Calculated properties

Q: What does r2SCAN meta-GGA give for Y2Ir2In [C2/c, No. 15]?
A: The real part ε1 of the complex permittivity for 633 nm light is 5.5 and the imaginary dielectric function ε2(633 nm) is 18.

Q: What does r2SCAN meta-GGA give for CaLaNi4 [F-43m, No. 216]?
A: The real part ε1 of the complex permittivity for 633 nm light is -3.1 and the imaginary dielectric function ε2(633 nm) is 18.

Task: estimate the r2SCAN meta-GGA result for Sr2AgSn5 [I4mm, No. 107].
Answer: real part ε1 of the complex permittivity for 633 nm light -5.4 and imaginary dielectric function ε2(633 nm) 20

Q: What does r2SCAN meta-GGA give for ScZrFeCo [P4mm]?
A: The real part ε1 of the complex permittivity for 633 nm light is 0.81 and the imaginary dielectric function ε2(633 nm) is 21.

Q: What does r2SCAN meta-GGA give for BaPt5Ge2 [Immm]?
A: The real part ε1 of the complex permittivity for 633 nm light is -1.3 and the imaginary dielectric function ε2(633 nm) is 21.

Task: estimate the r2SCAN meta-GGA result for Y2Rh2Ir3B4 [Fmmm].
Answer: real part ε1 of the complex permittivity for 633 nm light 3.7 and imaginary dielectric function ε2(633 nm) 24

Q: What does r2SCAN meta-GGA give for Pd4AuSn [C2/m, No. 12]?
A: The real part ε1 of the complex permittivity for 633 nm light is -7.8 and the imaginary dielectric function ε2(633 nm) is 16.

Task: estimate the r2SCAN meta-GGA result for Fe4Pd5Pt [P4/mmm, No. 123].
Answer: real part ε1 of the complex permittivity for 633 nm light -11 and imaginary dielectric function ε2(633 nm) 23

Q: What does r2SCAN meta-GGA give for Mg4ZrRh5 [P4/mmm, No. 123]?
A: The real part ε1 of the complex permittivity for 633 nm light is -3.7 and the imaginary dielectric function ε2(633 nm) is 15.

Q: What does r2SCAN meta-GGA give for CrIr2Pd [R-3m, No. 166]?
A: The real part ε1 of the complex permittivity for 633 nm light is -15 and the imaginary dielectric function ε2(633 nm) is 34.

Q: What does r2SCAN meta-GGA give for ScCu2In [P63/mmc, No. 194]?
A: The real part ε1 of the complex permittivity for 633 nm light is -0.88 and the imaginary dielectric function ε2(633 nm) is 23.

Task: estimate the r2SCAN meta-GGA result for L12 FePd3.
Answer: real part ε1 of the complex permittivity for 633 nm light -12 and imaginary dielectric function ε2(633 nm) 32

Task: estimate the r2SCAN meta-GGA result for HfZrGe [I4/mmm].
Answer: real part ε1 of the complex permittivity for 633 nm light 0.92 and imaginary dielectric function ε2(633 nm) 20

Q: What does r2SCAN meta-GGA give for HfTa2Rh5 [Pbam]?
A: The real part ε1 of the complex permittivity for 633 nm light is 7.4 and the imaginary dielectric function ε2(633 nm) is 29.

Task: estimate the r2SCAN meta-GGA result for Zr2TiPt [P4/mmm].
Answer: real part ε1 of the complex permittivity for 633 nm light -9.0 and imaginary dielectric function ε2(633 nm) 23

Task: estimate the r2SCAN meta-GGA result for Pd2RuSe2 [Ibam].
Answer: real part ε1 of the complex permittivity for 633 nm light 5.3 and imaginary dielectric function ε2(633 nm) 23

Q: What does r2SCAN meta-GGA give for Ta4BSe5 [C2/m, No. 12]?
A: The real part ε1 of the complex permittivity for 633 nm light is 12 and the imaginary dielectric function ε2(633 nm) is 16.

Task: estimate the r2SCAN meta-GGA result for GdNi2B2C [I4/mmm, No. 139].
Answer: real part ε1 of the complex permittivity for 633 nm light 2.7 and imaginary dielectric function ε2(633 nm) 19

Q: What does r2SCAN meta-GGA give for AuZn3 [P63/mmc, No. 194]?
A: The real part ε1 of the complex permittivity for 633 nm light is 14 and the imaginary dielectric function ε2(633 nm) is 22.

Task: estimate the r2SCAN meta-GGA result for AlB2-type CaGa2.
Answer: real part ε1 of the complex permittivity for 633 nm light 3.3 and imaginary dielectric function ε2(633 nm) 26

Q: What does r2SCAN meta-GGA give for Mg2Pd5Si [Pbam, No. 55]?
A: The real part ε1 of the complex permittivity for 633 nm light is -12 and the imaginary dielectric function ε2(633 nm) is 21.

Q: What does r2SCAN meta-GGA give for NbMo4Cr [P4/mmm]?
A: The real part ε1 of the complex permittivity for 633 nm light is -2.4 and the imaginary dielectric function ε2(633 nm) is 32.

Q: What does r2SCAN meta-GGA give for In5Ga6 [C2/m, No. 12]?
A: The real part ε1 of the complex permittivity for 633 nm light is -42 and the imaginary dielectric function ε2(633 nm) is 26.

Task: estimate the r2SCAN meta-GGA result for TiTaMoRh [F-43m].
Answer: real part ε1 of the complex permittivity for 633 nm light 16 and imaginary dielectric function ε2(633 nm) 33